We ran DFT-HSE06 on Mg3 Ti5 in Cmmm, No. 65 and found that its volume is 18.4 Å³ per atom.
When Hf3 S7 Se1 Zr1 in P3m1, No. 156 is calculated with TASK, the m_e* is 0.77 m_e.
When K1 Na1 Rb1 Sb1 in P6_3mc, No. 186 is calculated with DFT-PBEsol, the softest optical mode frequency at q = 0 (negative if unstable) is 37.08 1/cm.
We ran DFT-r2SCAN on Sn1 Y1 Zn1 in P6_3/mmc, No. 194 and found that its average DOS within approximately ±0.4 eV of the Fermi level is 0.174 states/eV per atom.